DFT results

We ran HSE on BiSeO [I4/mmm, tetragonal] (at a pressure of 4 GPa) and found that its cell length a is 3.929 Å, its unit-cell edge length c is 15.19 Å, its mass per unit volume is 8.606 g/cm3, its nearest-neighbor distance averaged over all atoms is 2.323 Å, its d_min(Se–first shell) is 2.312 Å and its maximum distance from Se to its first-shell neighbors is 2.312 Å.

We ran SOGGA on GdNbO4 [I41/amd] (on the lattice of GdVO4) and found that its largest local spin magnetic moment μ_spin is 6.779 Bohr magnetons.

When Rb2PtSe2 [Immm] (+2.4% biaxial strain in the (100) plane) is calculated with GGA-PBEsol, the V/N is 29.8 Å³/atom.

When Ir7Ga [Fm-3m, cubic] is calculated with r²SCAN+rVV10, the DOS within ~0.2 eV of EF is 0.831 states/eV per atom.